Simulation summary

bare W(110) surface, surface W atom (bonded to 10 W, and to 2 Si of the adsorbate; 0.1 Å above the adsorbate-free surface's top heavy atom) beside reacted Si2H6 (split into 2 × SiH3 (on W)), adsorption density 0.88 nm⁻² / r²SCAN ΔSCF on r²SCAN+rVV10 geometries (remark: its lab check passed, but had no case like this; other products may be lower) / binding energy of the W 4f7/2 photoemission line (zero at the Fermi level, calibrated using one measured line): 31.10 eV / ΔEB(W 4f7/2) relative to the substrate line: -0.29 eV / initial-state W 4f7/2 chemical shift referenced to the substrate signal: -0.25 eV / final-state term of ΔEB(W 4f7/2) relative to the substrate peak: -0.04 eV